DFT results

Formula & Symmetry & Theory & Mean nearest-neighbour (NN) distance of palladium for a coordination number of 6 [Å] \\
\hline
ZrPtNi$_{2}$Pd$_{2}$ & Imm2 & r2SCAN & 2.509 \\
MoPd3Se8 & R-3 & r2SCAN & 2.618 \\
PuZnPd & Imma & PBEsol & 2.694 \\